First-principles data

ruthenium metal (P6_3/mmc, No. 194), random substitution of ruthenium by titanium, c = 3.1/100 per lattice site by PBEsol → N(E_F) 0.79 states/(eV atom)
Si-Si bond cleavage by aqueous HF in the Si(OH)3-Si(SiH3)(GeH3)2 cluster model of SiGe, 1 M etchant, 3 more waters treated explicitly, associative channel by ωB97M-V/SMD//B3LYP-D4 (remark: this method missed its lab check) → gas-phase electronic term ΔE‡_gas of the Gibbs energy of activation at 25 °C 6.3 kJ/mol, solvation part of ΔG_act (continuum model, T = 25 °C) -18.0 kJ/mol, ΔZPVE term in ΔG‡ (25 °C) 11.8 kJ/mol, thermal enthalpy contribution to ΔG‡ at 25 °C -2.4 kJ/mol, entropic component of the activation free energy (−TΔS, 25 °C) 56.8 kJ/mol